| formula | symmetry | system | theory | remark | d(Al–Al) (most elongated Al–Al bond, shear strain γ = 13.6%) [Å] |
|---|---|---|---|---|---|
| NiAl3 | Pnma | cementite-type structure, axes c < a < b, in shear on (110) along [001], other stresses relaxed | r²SCAN | past the peak, where the crystal may have given way | 3.480 |